[r2SCAN] bixbyite In2O3 (space group Ia-3), Hf on In's site, charge +1, on the In site with 6 O at 2.13 to 2.23 Å: O Bader charge (mean of 4 atoms, 2.1 Å from defect centre) = -1.31 e, O Bader charge (mean of 2 atoms, 2.2 Å from defect centre) = -1.32 e, In Bader charge (mean of 6 atoms, 3.4 Å from defect centre) = 1.93 e, O Bader charge (mean of 2 atoms, 3.8 Å from defect centre) = -1.28 e, Bader partial charge q on one indium atom lying 3.9 Å from the defect center = 1.94 e
[r2SCAN on PBEsol geometries] intermetallic CoAl (space group #221), randomly placed Co vacancies, 12% of Co sites, equivalent to 6.1 per 100 total lattice sites: N(EF) = 0.31 states/(eV atom)
[ωB97M-V//ωB97X-D3(BJ)] gas-phase reaction e + WF3(NH2) → NH2⁺ + WF3 + 2e (remark: not checked against measurements; a ground state's spin is unsure): 0 K thermochemical limit for the reaction = 14.91 eV
[PBE0-D3(BJ)//ωB97X-D3(BJ)] gas-phase oxidative addition Ir(C2H4)Cp + CH3CH2I → Ir(C2H4)(C2H5)CpI (remark: the same calculation in ωB97M-V missed its lab check on activation energies; backside and radical paths weren't searched): enthalpy of the singlet transition state relative to the separated reactants at 298 K = 1.2 kJ mol⁻¹